First-principles data

We ran PET-OMat-S (machine-learned potential) on CuAu-ordered CuInS2 [P-4m2] and found that its polycrystalline shear modulus in the Voigt-Reuss-Hill approximation is 25.36 GPa, its polycrystalline Young's modulus (Hill) is 67.36 GPa, its second-order elastic constant C11 is 111.5 GPa, its second-order elastic constant C12 is 32.30 GPa, its second-order elastic constant C13 is 54.27 GPa and its second-order elastic constant C33 is 83.13 GPa.
When In3Ga4BSb8 [P3m1, #156] is calculated with PET-OMAD-S (machine-learned potential), the polycrystalline shear modulus in the Voigt-Reuss-Hill approximation is 22.67 GPa, the polycrystalline Young's modulus (Hill) is 58.71 GPa, the second-order elastic constant C11 is 75.10 GPa, the second-order elastic constant C12 is 34.42 GPa, the second-order elastic constant C13 is 26.83 GPa and the second-order elastic constant C33 is 104.8 GPa.
We ran EAM (force field) on MoPdPt [Cmmm] and found that its polycrystalline shear modulus in the Voigt-Reuss-Hill approximation is 35.40 GPa, its polycrystalline Young's modulus (Hill) is 99.56 GPa, its ν (Hill average) is 0.406, its polycrystalline longitudinal sound velocity is 3.959 km/s, its transverse acoustic velocity v_T in polycrystalline form is 1.574 km/s and its Debye characteristic temperature from elastic data is 213.4 K.
When Co2NiAl4 [R-3m, #166] is calculated with MACE-MPA-0 (machine-learned potential), the polycrystalline shear modulus in the Voigt-Reuss-Hill approximation is 83.68 GPa, the polycrystalline Young's modulus (Hill) is 212.1 GPa, the second-order elastic constant C11 is 274.9 GPa, the second-order elastic constant C12 is 98.58 GPa, the second-order elastic constant C13 is 89.64 GPa and the second-order elastic constant C33 is 262.9 GPa.
When Hf5C4O [Immm] is calculated with MACE-MPA-0 (machine-learned potential), the polycrystalline shear modulus in the Voigt-Reuss-Hill approximation is 174.0 GPa, the polycrystalline Young's modulus (Hill) is 426.9 GPa, the ν (Hill average) is 0.227, the polycrystalline longitudinal sound velocity is 6.198 km/s, the transverse acoustic velocity v_T in polycrystalline form is 3.685 km/s and the Debye characteristic temperature from elastic data is 524.9 K.
We ran PET-MAD-S 1.6 (machine-learned potential) on MgAgAlTe3 [Cm, #8] and found that its polycrystalline shear modulus in the Voigt-Reuss-Hill approximation is 14.85 GPa, its polycrystalline Young's modulus (Hill) is 39.84 GPa, its ν (Hill average) is 0.341, its polycrystalline longitudinal sound velocity is 3.609 km/s, its transverse acoustic velocity v_T in polycrystalline form is 1.772 km/s and its Debye characteristic temperature from elastic data is 187.2 K.
We ran EAM (force field) on Fe2Co2Pt5Au3 [Cm] and found that its polycrystalline shear modulus in the Voigt-Reuss-Hill approximation is 62.13 GPa, its polycrystalline Young's modulus (Hill) is 171.2 GPa, its ν (Hill average) is 0.378, its polycrystalline longitudinal sound velocity is 4.224 km/s, its transverse acoustic velocity v_T in polycrystalline form is 1.873 km/s and its Debye characteristic temperature from elastic data is 260.9 K.
We ran PET-MAD-S 1.6 (machine-learned potential) on La2Mo2C3 [C2/m, #12] and found that its polycrystalline shear modulus in the Voigt-Reuss-Hill approximation is 57.53 GPa, its polycrystalline Young's modulus (Hill) is 146.9 GPa, its ν (Hill average) is 0.277, its polycrystalline longitudinal sound velocity is 5.075 km/s, its transverse acoustic velocity v_T in polycrystalline form is 2.818 km/s and its Debye characteristic temperature from elastic data is 366.6 K.
We ran r2SCAN on Hg2Be4SeTe5 [P3m1, #156] and found that its polycrystalline shear modulus in the Voigt-Reuss-Hill approximation is 22.31 GPa, its polycrystalline Young's modulus (Hill) is 58.57 GPa, its second-order elastic constant C11 is 80.77 GPa, its second-order elastic constant C12 is 32.95 GPa and its second-order elastic constant C13 is 31.55 GPa.
When NiCu10Al3 [P3m1, #156] is calculated with PET-OMat-S (machine-learned potential), the polycrystalline shear modulus in the Voigt-Reuss-Hill approximation is 51.02 GPa, the polycrystalline Young's modulus (Hill) is 135.4 GPa, the second-order elastic constant C11 is 188.0 GPa, the second-order elastic constant C12 is 103.2 GPa, the second-order elastic constant C13 is 88.01 GPa and the second-order elastic constant C33 is 241.1 GPa.
We ran PET-OMat-S (machine-learned potential) on Cr2AuN [Pmmn, #59] (remark: not the ground state) and found that its polycrystalline shear modulus in the Voigt-Reuss-Hill approximation is 65.21 GPa, its polycrystalline Young's modulus (Hill) is 166.4 GPa, its ν (Hill average) is 0.276, its polycrystalline longitudinal sound velocity is 4.415 km/s, its transverse acoustic velocity v_T in polycrystalline form is 2.456 km/s and its Debye characteristic temperature from elastic data is 354.7 K.
When MoCoPt2 [P4/mmm, #123] is calculated with MACE-MPA-0 (machine-learned potential), the polycrystalline shear modulus in the Voigt-Reuss-Hill approximation is 126.3 GPa, the polycrystalline Young's modulus (Hill) is 325.7 GPa, the second-order elastic constant C11 is 373.5 GPa, the second-order elastic constant C12 is 196.2 GPa, the second-order elastic constant C13 is 188.2 GPa and the second-order elastic constant C33 is 430.0 GPa.
We ran PBEsol on Ca2HgO3 [Immm, #71] and found that its polycrystalline shear modulus in the Voigt-Reuss-Hill approximation is 31.76 GPa, its polycrystalline Young's modulus (Hill) is 87.43 GPa, its ν (Hill average) is 0.377, its polycrystalline longitudinal sound velocity is 4.917 km/s and its transverse acoustic velocity v_T in polycrystalline form is 2.187 km/s.
We ran PBEsol on LiNbRhAl [F-43m, #216] and found that its polycrystalline shear modulus in the Voigt-Reuss-Hill approximation is 90.18 GPa, its polycrystalline Young's modulus (Hill) is 228.3 GPa, its second-order elastic constant C11 is 239.0 GPa, its second-order elastic constant C12 is 124.0 GPa, its second-order elastic constant C44 is 121.9 GPa and its ν (Hill average) is 0.266.
We ran MACE-MPA-0 (machine-learned potential) on CrCo4Al3 [P4/mmm] and found that its polycrystalline shear modulus in the Voigt-Reuss-Hill approximation is 92.58 GPa, its polycrystalline Young's modulus (Hill) is 236.9 GPa, its second-order elastic constant C11 is 262.0 GPa, its second-order elastic constant C12 is 113.9 GPa, its second-order elastic constant C13 is 156.0 GPa and its second-order elastic constant C33 is 236.4 GPa.
We ran SevenNet-l3i5 (machine-learned potential) on Cr2Ir3 [I4/mmm, #139] and found that its polycrystalline shear modulus in the Voigt-Reuss-Hill approximation is 120.3 GPa, its polycrystalline Young's modulus (Hill) is 316.9 GPa, its second-order elastic constant C11 is 491.0 GPa, its second-order elastic constant C12 is 150.4 GPa, its second-order elastic constant C13 is 252.6 GPa and its second-order elastic constant C33 is 323.7 GPa.
We ran PET-OMAD-S (machine-learned potential) on In2AlNAs2 [P-3m1, #164] and found that its polycrystalline shear modulus in the Voigt-Reuss-Hill approximation is 36.36 GPa, its polycrystalline Young's modulus (Hill) is 96.24 GPa, its second-order elastic constant C11 is 137.1 GPa, its second-order elastic constant C12 is 74.74 GPa, its second-order elastic constant C13 is 62.21 GPa and its second-order elastic constant C33 is 145.8 GPa.
We ran SevenNet-l3i5 (machine-learned potential) on Co6Al5Si [Cmmm, #65] and found that its polycrystalline shear modulus in the Voigt-Reuss-Hill approximation is 75.18 GPa, its polycrystalline Young's modulus (Hill) is 198.6 GPa, its ν (Hill average) is 0.321, its polycrystalline longitudinal sound velocity is 6.759 km/s, its transverse acoustic velocity v_T in polycrystalline form is 3.470 km/s and its Debye characteristic temperature from elastic data is 513.4 K.
When AgCo2AlTe4 [I-42m] is calculated with PBEsol (remark: not the ground state; doubtful: the cell is unstable against strain in DFT), the polycrystalline shear modulus in the Voigt-Reuss-Hill approximation is 8.96 GPa, the polycrystalline Young's modulus (Hill) is 25.74 GPa, the second-order elastic constant C11 is 75.35 GPa, the second-order elastic constant C12 is 67.90 GPa, the second-order elastic constant C13 is 60.92 GPa and the second-order elastic constant C33 is 75.18 GPa.
We ran SevenNet-l3i5 (machine-learned potential) on Ge3SiC [Cm, #8] and found that its polycrystalline shear modulus in the Voigt-Reuss-Hill approximation is 31.50 GPa, its polycrystalline Young's modulus (Hill) is 84.92 GPa, its ν (Hill average) is 0.348, its Vickers hardness (empirical model) is 4.757 GPa, its polycrystalline longitudinal sound velocity is 5.303 km/s and its transverse acoustic velocity v_T in polycrystalline form is 2.562 km/s.
We ran PET-MAD-S 1.6 (machine-learned potential) on La2GaAl2Sb [P-6m2, #187] and found that its polycrystalline shear modulus in the Voigt-Reuss-Hill approximation is 32.33 GPa, its polycrystalline Young's modulus (Hill) is 83.56 GPa, its second-order elastic constant C11 is 112.6 GPa, its second-order elastic constant C12 is 55.73 GPa, its second-order elastic constant C13 is 45.50 GPa and its second-order elastic constant C33 is 91.03 GPa.
When NiPtPd4Au2 [I4/mmm, #139] is calculated with PET-OMat-S (machine-learned potential), the polycrystalline shear modulus in the Voigt-Reuss-Hill approximation is 42.95 GPa, the polycrystalline Young's modulus (Hill) is 118.6 GPa, the second-order elastic constant C11 is 198.5 GPa, the second-order elastic constant C12 is 145.1 GPa, the second-order elastic constant C13 is 151.8 GPa and the second-order elastic constant C33 is 199.4 GPa.
When Ba2TlVO6 [R-3] is calculated with r2SCAN (remark: doubtful: the cell is unstable against strain in DFT), the polycrystalline shear modulus in the Voigt-Reuss-Hill approximation is 69.28 GPa, the polycrystalline Young's modulus (Hill) is 179.3 GPa, the second-order elastic constant C11 is 237.7 GPa, the second-order elastic constant C12 is 98.90 GPa, the second-order elastic constant C13 is 98.41 GPa and the second-order elastic constant C33 is 238.2 GPa.
When Zn2GeVP4 [I-4] is calculated with SevenNet-0 (machine-learned potential), the polycrystalline shear modulus in the Voigt-Reuss-Hill approximation is 17.88 GPa, the polycrystalline Young's modulus (Hill) is 49.15 GPa, the second-order elastic constant C11 is 83.20 GPa, the second-order elastic constant C12 is 56.39 GPa, the second-order elastic constant C13 is 55.60 GPa and the second-order elastic constant C33 is 85.06 GPa.